Compound  Case  Theory  Remark  Average O–Al bond length (3 bonds of the defect O, 64-site supercell, single k-point) [Å]
aluminum arsenide (AlAs)  O on the As site, C3v-symmetric defect, net charge +1  RPBE at r2SCAN's lattice  the structure may be metastable in r2SCAN  1.944